DFT results

| Crystal | Space group | Functional | Result |
|---|---|---|---|
| La$_2$Co$_2$Sn$_2$C | C2/m, #12 | r2SCAN | absolute value of the nuclear quadrupole coupling constant of cobalt 45.2 MHz; highest nuclear quadrupole resonance frequency of cobalt 9.63 MHz; V$_{zz}$ at the Sn nucleus 15.2 ×10²¹ V/m²; EFG asymmetry (Sn) 0.74; V$_{zz}$ at the C nucleus -3.58 ×10²¹ V/m²; EFG asymmetry (C) 0.12 |
| YPd$_6$Au$_2$ | P4$_2$/mnm, #136 | r2SCAN | DOS at E$_F$ with SOC 0.41 per eV per atom |
| KMgBi | P4/nmm, #129 | r²SCAN+rVV10 | hydrostatic pressure coefficient of the energy gap 136 meV/GPa; calculated slope of E$_g$ versus the natural logarithm of volume -3.21 eV; calculated V(∂E$_g$^dir/∂V) -3.33 eV; inverse volume compressibility 23.6 GPa |
| SrAg6Ga4 | P-6m2 | r2SCAN | C$_{abs}$/V of a small sphere in water (400–700 nm) 20 μm²/μm³; C$_{abs}$/V of a small sphere in water (700–1350 nm) 2.9 μm²/μm³ |
| hexagonal europium trihydroxide | - | r2SCAN | valence-band effective DOS at room temperature 2.5e+20 cm^-3; energy separation to the next valence band of the same spin 0.01 eV; energy spacing ΔE between the α- and β-spin valence-band tops 0.21 eV |
| Li$_2$HgPdF$_8$ | Cmmm, #65 | r2SCAN | electron density-of-states effective mass 23 m_e; N$_C$ (300 K) 2.7e+21 cm^-3; energy offset of the second conduction band from the first 0.02 eV; hole effective mass m$_p$* 2.2 m_e; hole DOS mass m$_{dh}$ 4.2 m_e; valence-band effective DOS at room temperature 2.2e+20 cm^-3 |
| Zr3Cu2Al | P4/mmm | r2SCAN | Fermi-level density of states 0.62 per eV per atom |
| C$_{14}$H$_{20}$N$_2$NaO$_2$P | Cc, #9 | r²SCAN+rVV10 | electron density-of-states effective mass 4.6 m_e; N$_C$ (300 K) 2.5e+20 cm^-3; energy offset of the second conduction band from the first 0.00 eV; hole effective mass m$_p$* 8.9 m_e; hole DOS mass m$_{dh}$ 14 m_e; valence-band effective DOS at room temperature 1.4e+21 cm^-3 |
| In$_2$Bi | P6$_3$/mmc, #194 | r²SCAN+rVV10 | normalized first moment of the occupied Bi 6p projected density of states about E$_F$ -2.77 eV |
| SrSn2Te4 | Cmcm | r²SCAN+rVV10 | opaque-surface solar absorptance α$_{sol}$ 51 %; visible light transmittance of a 10 nm film 27 %; spectral extent of optical hyperbolicity 0.00 eV; mean ε2 over 800–2500 nm (interband only, no Drude term) 26 |
| Er$_2$SiAt$_2$ | P$\bar{3}$m1, #164 | r²SCAN+rVV10 | formation enthalpy -1.2 eV/atom |
| C$_{18}$H$_{28}$N$_4$O$_2$S$_2$Si | P$\bar{1}$, #2 | r²SCAN+rVV10 | mean atomic volume 9 Å^3/atom |